Calculated properties

- zinc-blende GaAs (F-43m), vanadium (V, which isn't a vacancy) on Ga's site, charge -1, spin 3/2, about C3v symmetry, nucleus: As with 4 Ga at 2.44 to 2.45 Å, 6.08 Å from the atom with the most spin, mean of 3 alike: HSE06 hybrid DFT (remark: the isotropic part lacks core polarization; in a test radical the isotropic part was over 25% off the all-electron value) smallest-magnitude principal value of the ⁷⁵As hyperfine tensor 9.41 MHz, ⁷⁵As A-tensor principal value (second largest in magnitude) 9.93 MHz, ⁷⁵As hyperfine principal component A_zz (largest in magnitude) 10.0 MHz